Computed values

Formula; Theory; Remark; Thermochemical threshold at 0 K [eV]
gas-phase dissociative ionization e⁻ + TiCpF2 → TiCpF⁺ + F + 2 e⁻; PBE0-D3(BJ)//ωB97X-D3(BJ); not checked against measurements; 12.42
gas-phase dissociative ionization e⁻ + CoMe(CO) → CoMe⁺ + CO + 2 e⁻; B2GP-PLYP-D3(BJ)//ωB97X-D3(BJ); not checked against measurements; 9.42
the gas-phase dissociative ionization e⁻ + Al(OMe) → Al⁺ + OCH3 + 2 e⁻; r²SCAN-D4//ωB97X-D3(BJ); not checked against measurements; 10.96
gas-phase dissociative ionization e⁻ + HfCl3(NMe2) → HfCl2(NMe2)⁺ + Cl + 2 e⁻; r²SCAN-D4//ωB97X-D3(BJ); not checked against measurements; 12.12